First-principles data

[rev-vdW-DF2] AlBr on the Al-terminated (110) surface of Al3Ta (remark: this method missed its lab check on binding energies; the surface itself rearranges; some starts fell apart, so it may be short-lived): adsorption free energy in the harmonic approximation at 200 °C and 10 Pa = -0.34 eV, adsorption free energy in the harmonic approximation at 300 °C and 10 Pa = -0.09 eV, adsorption free energy in the harmonic approximation at 400 °C and 10 Pa = 0.15 eV
[B2GP-PLYP-D3(BJ)//ωB97X-D3(BJ)] gas-phase dissociative electron attachment e⁻ + Zn(OH)(Me-amd) → Zn(OH)⁻ + Me-amd, Me-amd: N,N'-dimethylacetamidinato (remark: not checked against measurements): thermochemical onset at 0 K = 2.25 eV
[HSE06 hybrid DFT] diamond-cubic Ge, complex formed by a substitutional N impurity and a lattice vacancy, spin state with total moment 0 μB for defect charge -1 and 1 μB for defect charge -2 (remark: the spin is unsure; depends on the cell's size): generalized coordinate change ΔQ, charge states -1/-2 = 2.92 amu^½ Å, maximum atomic displacement between charge states -1 and -2 = 0.13 Å
[r²SCAN+rVV10//rev-vdW-DF2] Mo(C6H6)2* → Mo(C6H6)* + C6H6* on Mo(110) precovered with 11.4 H atoms/nm², A = 1.75 nm² (remark: the same calculation in rev-vdW-DF2 missed its lab check on clean surfaces' barriers; DFT didn't follow the whole path): activation energy from the adsorbed reactant = 1.14 eV
[r2SCAN meta-GGA] a-In–Ga–Zn–O with cation ratio In:Ga:Zn = 5:1:6, Zn atom (bonded to 4 O; 3.30 Å from the defect) at an O vacancy (charge 0; the missing O was bonded to 3 In and 1 Zn; nearest metals In at 1.5 Å, Zn at 1.8 Å, In at 2.3 Å, In at 2.9 Å and Zn at 3.3 Å) (remark: such values missed their lab check; a learned potential made the glass): C_Q(⁶⁷Zn) = 18.5 MHz, η_Q = 0.57
[HSE06-D3(BJ)//r²SCAN+rVV10 with a ωB97M-V cluster correction] 4H-SiC(0001), with one H on each top Si atom, etch step (*C)SiH3 + H(g) → *C• + SiH4(g) (H• breaking the last Si-C back bond, from the Si side; once the site has reacted with 2 H2), 0.98 nm² cell (remark: not checked against measurements; on the hexagonally stacked one of this polytype's two terraces): adsorption energy ΔE_ads of the unreacted species (more negative = more strongly bound) = 0.05 eV
[PBEsol on HSE06 geometries] wurtzite GaN, substitutional Ge impurity at the N site, charge +1, spin 1, about C3v symmetry, nucleus: Ge with 4 Ga at 2.26 to 2.35 Å, part of the defect and with the most spin: C_Q(⁷³Ge) = 111 MHz, Voronoi spin population of the atom = 0.716 electrons
[r²SCAN+rVV10] HNMe2 adsorbed on amorphous SiO2 with 4.1 F per nm², coverage 0.69 per nm², intact (remark: one small patch, and a learned potential made the glass; the surface is metastable, as it has a lower form): adsorbate charge state from Bader charge analysis (net charge, electron gain negative) = 0.08 e, shift in the local vacuum level above the surface upon adsorption = -0.97 eV
[r²SCAN-D4//ωB97X-D3(BJ)] ligand redistribution CuCl(g) + AlI3(g) → CuI(g) + AlClI2(g) (remark: not checked against measurements): enthalpy change from reactants to products at 298 K = -53.4 kJ mol⁻¹
[B3LYP-D4/C-PCM] cleavage of the Si–N bond of the silicon nitride cluster model Si(NH2)2(OH)-NHSiH3 by H3PO4 in aqueous solution, 3 extra explicit H2O, [etchant] = 1 M, associative pathway (remark: this method missed its lab check; probably overstates the barrier, as another protonated group would leave first; ωB97M-V's Si-N barriers are far below those from measured etch rates): ΔG at 25 °C from the lower to the upper of the two points defining the ωB97M-V barrier = 52.1 kJ mol⁻¹
[ωB97M-V//ωB97X-D3(BJ)] gaseous B(CO)⁻, triplet, anion of: carbonylboron (remark: the singlet is spin-contaminated, so the true gap is probably about twice this): E_el(S = 0) − E_el(S = 1) = 0.33 eV
[ωB97M-V without VV10//ωB97X-D3(BJ)] gaseous CrMe2, name: dimethylchromium (remark: not checked against measurements): isotropic static electronic polarizability = 10.5 Å3
[PBEsol + harmonic transition-state theory on rescaled r²SCAN geometries and vibrations] one oxygen atom introduced into the amorphous Ta50Si20N30 structure, average over simulation cells, without tunneling correction (remark: not checked against measurements; the glass itself settled at a site, which makes this unsure; for H in metallic glasses such barriers are mostly above the measured ones; a learned potential made the glass; may be off by several orders of magnitude): log₁₀[D(25 °C)/(m²/s)] = -43.3, log₁₀[D(100 °C)/(m²/s)] = -35.9, log₁₀[D(400 °C)/(m²/s)] = -22.9
[r²SCAN+rVV10] a free-standing (112) film of 6 cation layers cut from anatase (I41/amd) TiO2, at -2% biaxial strain, bare (remark: the same calculation in HSE06 missed its lab check; the k-mesh can miss a band edge): E_vac − E_VBM(bulk) averaged over both surfaces = 8.14 eV
[PBE0-D3(BJ)//ωB97X-D3(BJ)] the gas-phase dissociation SnMe2(iPr) → SnMe(iPr) + CH3 (remark: not checked against measurements): BDE(0 K) = 1.75 eV
[PBEsol on r²SCAN geometries] bare (111) face of Pt, one impact of a neutral 14.3 eV Xe atom, configuration of maximum force on the projectile, approach at 45° from perpendicular, extrapolated incoming path passing two first-layer Pt atoms at 1.40 and 1.12 Å, target temperature 0 K (remark: not checked against measurements; one trajectory, not a mean): potential energy relative to the slab at rest and the projectile at infinity = 4.64 eV